| crystal | symmetry | case | functional | on-site force constant along the stiffest axis (all other atoms fixed) [eV/Å²] | self-force constant along the middle principal axis with the rest of the lattice frozen [eV/Å²] | on-site force constant along the softest direction (all other atoms fixed) [eV/Å²] |
|---|---|---|---|---|---|---|
| hexagonal La$_2$O$_3$ | P$\bar{3}$m1, #164 | nearest-neighbor Al$_\text{La}$–Al$_\text{La}$ pair, charge 0, Ci but nearly C2h symmetry, atom: one of the defect's two Al, with 4 O and 1 Al as neighbours | r2SCAN | 28.8 | 27.5 | 16.3 |